DFT results

r²SCAN run on Rb2SiO3 (Cmce), interstitial He atom (He_i) (remark: in a cell of 24 atoms) finished: binding energy of a single interstitial He atom = -0.30 eV, volume change on inserting one He atom = 23.6 Å^3
r²SCAN run on ScHf6N9 (C2/m), interstitial He atom (He_i) finished: binding energy of a single interstitial He atom = -2.45 eV, volume change on inserting one He atom = 8.7 Å^3, He-induced change in net cell magnetic moment (one atom added) = 0.00 Bohr magnetons
r²SCAN run on KLaZr7O16 (R3), interstitial He (remark: in a cell of 25 atoms) finished: binding energy of a single interstitial He atom = -0.85 eV, volume change on inserting one He atom = 2.2 Å^3
r²SCAN run on Hf3Ta3N8 (P-6), interstitial He atom (He_i) finished: binding energy of a single interstitial He atom = 0.56 eV, volume change on inserting one He atom = -1.1 Å^3, He-induced change in net cell magnetic moment (one atom added) = 0.00 Bohr magnetons
r²SCAN run on α-FeP4, interstitial He atom (He_i) (remark: in a cell of 30 atoms) finished: binding energy of a single interstitial He atom = -2.17 eV, volume change on inserting one He atom = 6.3 Å^3
r²SCAN run on Ce2AsO2 (P63/mmc), interstitial He finished: binding energy of a single interstitial He atom = -0.65 eV, volume change on inserting one He atom = 2.2 Å^3, He-induced change in net cell magnetic moment (one atom added) = 0.06 Bohr magnetons
r²SCAN run on CuTa2O6 (P1), interstitial He atom (He_i) (remark: in a cell of 18 atoms) finished: binding energy of a single interstitial He atom = -0.37 eV, volume change on inserting one He atom = 3.8 Å^3
r²SCAN run on Lu2ReSi3 (P63/mmc), interstitial He atom (He_i) (remark: in a cell of 12 atoms) finished: binding energy of a single interstitial He atom = -2.49 eV, volume change on inserting one He atom = 9.8 Å^3